{"compound": "RbCd4As3", "space_group": "R-3m", "system": "+2% biaxial strain in the (0001) plane", "method": "PET-OMat-S (machine-learned potential)", "energy difference ΔE with respect to the unstrained lattice [meV per atom]": 5.268, "average in-plane stress (σ_xx + σ_yy)/2 (tensile > 0) [GPa]": 1.449}
{"compound": "InGaPSb", "space_group": "P3m1", "system": "(0001) biaxial strain, ε_∥ = +2%, ε_⊥ = 0", "method": "PET-MAD-S 1.6 (machine-learned potential)", "energy difference ΔE with respect to the unstrained lattice [meV per atom]": 7.471, "average in-plane stress (σ_xx + σ_yy)/2 (tensile > 0) [GPa]": 2.081}
{"compound": "perovskite KZnF3", "system": "ε_[001] = -1.5%, uniaxial", "method": "DFT (PBEsol)", "energy difference ΔE with respect to the unstrained lattice [meV per atom]": 1.235}
{"compound": "PdPtSn8", "space_group": "C222", "system": "+3% [100] uniaxial strain, lateral dimensions fixed", "method": "PET-MAD-S 1.6 (machine-learned potential)", "energy difference ΔE with respect to the unstrained lattice [meV per atom]": 5.962, "uniaxial stress (tension positive) [GPa]": 2.550}